First-principles data

At the r2SCAN level, Mg on In's site next to a vacancy of P in zinc-blende InP (F-43m) (charge 0) (remark: the vacancy's electrons may be shared out unevenly) shows an average Bader charge of 3 In atoms 5.1 Å from the defect center of 0.82 e, an average Bader charge of 2 P atoms 5.3 Å from the defect center of -0.82 e and a Bader atomic charge at a single P site (distance to defect centre: 5.4 Å) of -0.81 e.